Compound & Symmetry & Case & Method & Remark & Result \\
\hline
SnHgSe2 & - & free-standing 2D crystal & DFT (PBE) & - & average DOS within approximately ±0.2 eV of the Fermi level 0.387 states/eV per atom \\
Fe2PtNi & Cmmm & - & DFT (PBEsol) & - & average DOS within approximately ±0.2 eV of the Fermi level 0.626 states/eV per atom; spin polarization near the Fermi level -39.39 %; highest spin moment of any atom 2.664 μB \\
BiAlPAs & Pmm2 & at 2 GPa & revTPSS & doubtful & average DOS within approximately ±0.2 eV of the Fermi level 0.185 states/eV per atom \\
TiV & Pm-3m & - & DFT (LDA) & doubtful & average DOS within approximately ±0.2 eV of the Fermi level 2.305 states/eV per atom; average band velocity magnitude at E_F 3.024 10⁵ m/s \\
YHf2Zr & P-6m2 & - & DFT (PBE) & - & average DOS within approximately ±0.2 eV of the Fermi level 0.908 states/eV per atom; average band velocity magnitude at E_F 2.692 10⁵ m/s \\
HfMoN2 & P-3m1 & uniaxial ε_[1-100] = +2.25%, ε_⊥ = 0 & DFT (PBEsol) & - & average DOS within approximately ±0.2 eV of the Fermi level 0.301 states/eV per atom \\
ditungsten boride & I4/mcm & -2% equibiaxial strain in (001) & SCAN & - & average DOS within approximately ±0.2 eV of the Fermi level 0.490 states/eV per atom \\
Cd5Sn & R32 & +1% equibiaxial strain in (0001) & DFT (LDA) & - & average DOS within approximately ±0.2 eV of the Fermi level 0.406 states/eV per atom \\
TaRuN2 & P3m1 & at 10 GPa & optB88-vdW & - & average DOS within approximately ±0.2 eV of the Fermi level 0.698 states/eV per atom \\
Li2SnWSe6 & R3 & on the lattice of Li2SnWS6 & DFT (PBEsol) & - & average DOS within approximately ±0.2 eV of the Fermi level 0.292 states/eV per atom \\
B2NP & P3m1 & - & GFN1-xTB (tight binding) & - & average DOS within approximately ±0.2 eV of the Fermi level 0.125 states/eV per atom \\
RhAg2Cu2Al5 & Cm & +1.5% shear strain between [001] and [010] & DFT (PBEsol) & - & average DOS within approximately ±0.2 eV of the Fermi level 0.257 states/eV per atom \\
WCS & C2/m & at 7.5 GPa & DFT (PBE) & - & average DOS within approximately ±0.2 eV of the Fermi level 0.393 states/eV per atom \\
TiPtS4 & P-3m1 & - & rev-vdW-DF2 & - & average DOS within approximately ±0.2 eV of the Fermi level 0.184 states/eV per atom \\
NiAs-type scandium monotelluride & - & - & DFT (PBE) & - & average DOS within approximately ±0.2 eV of the Fermi level 0.786 states/eV per atom; average band velocity magnitude at E_F 3.407 10⁵ m/s \\
MgGaCH & P4/mmm & - & DFT (PBE) & - & average DOS within approximately ±0.2 eV of the Fermi level 0.120 states/eV per atom \\
Co7Pd3 & P3m1 & -1% axial strain in the [1-100] direction & DFT (PBE) & - & average DOS within approximately ±0.2 eV of the Fermi level 0.935 states/eV per atom; spin polarization near the Fermi level -66.93 %; highest spin moment of any atom 1.896 μB; elastic strain energy 0.857 meV/atom; uniaxial stress (+ tensile, − compressive) -2.275 GPa \\
CoCuSn2 & Pmn21 & - & DFT (r2SCAN) & - & average DOS within approximately ±0.2 eV of the Fermi level 0.447 states/eV per atom \\
WNbTe4 & - & free-standing 2D crystal & DFT (LDA) & - & average DOS within approximately ±0.2 eV of the Fermi level 0.393 states/eV per atom \\
ordered ReS0.5Se1.5 & - & free-standing 2D crystal & DFT (r2SCAN) & - & average DOS within approximately ±0.2 eV of the Fermi level 0.228 states/eV per atom \\
WMo2 & P-3m1 & - & DFT (PBEsol) & - & average DOS within approximately ±0.2 eV of the Fermi level 0.561 states/eV per atom; average band velocity magnitude at E_F 7.580 10⁵ m/s \\
Sn2PbSi & P3m1 & at 4.5 GPa & r²SCAN+D3(BJ) & - & average DOS within approximately ±0.2 eV of the Fermi level 0.188 states/eV per atom; average band velocity magnitude at E_F 4.731 10⁵ m/s \\
ordered Ta0.8Nb0.2C & I4/mmm & at 8 GPa & optB88-vdW & - & average DOS within approximately ±0.2 eV of the Fermi level 0.322 states/eV per atom \\
NbW3Se6Te2 & - & free-standing 2D crystal & DFT (PBEsol) & - & average DOS within approximately ±0.2 eV of the Fermi level 0.517 states/eV per atom \\